DFT results

ScTaFe2 [Fm-3m]
functional: r2SCAN
longitudinal speed of sound in a polycrystal: 5.798 km/s
transverse speed of sound in a polycrystal: 3.248 km/s
elastic Debye temperature: 444.1 K